Calculated properties

compound & space group & system & theory & remark & result \\
\hline
TiW & No. 221 & neutral W-on-Ti antisite (W_Ti), 32-atom cell & DFT (r2SCAN) & - & density of states N(E) averaged over approximately E_F ± 0.4 eV 1.351 states/eV per atom \\
cubic PdSe₂ & - & - & WC & - & density of states N(E) averaged over approximately E_F ± 0.4 eV 0.566 states/eV per atom \\
GaBPAs & No. 156 & neutral As-on-B antisite (As_B), 36-atom cell & DFT (r2SCAN) & - & density of states N(E) averaged over approximately E_F ± 0.4 eV 0.070 states/eV per atom \\
TiMoN₂ & No. 164 & neutral B at an interstitial site (Bᵢ), 36-atom cell & DFT (PBEsol) & - & density of states N(E) averaged over approximately E_F ± 0.4 eV 0.301 states/eV per atom \\
Hf2S & P63/mmc & Cl substituting for S, 1 in 8 & DFT (PBE) & doubtful & density of states N(E) averaged over approximately E_F ± 0.4 eV 0.504 states/eV per atom \\
rock-salt ZnS & Fm-3m & - & DFT-LDA & doubtful & density of states N(E) averaged over approximately E_F ± 0.4 eV 0.145 states/eV per atom \\
pyrite-type NiS2 & Pa-3 & neutral S vacancy, 24-atom cell & DFT (PBE) & - & density of states N(E) averaged over approximately E_F ± 0.4 eV 0.688 states/eV per atom; spin polarization ratio near the Fermi energy -3.59 %; total magnetization of the cell 0.507 μ_B; largest local spin magnetic moment μ_spin 0.519 μ_B \\
NbWSe2S2 & P3m1 & - & PBE+D3(BJ) & - & density of states N(E) averaged over approximately E_F ± 0.4 eV 0.385 states/eV per atom \\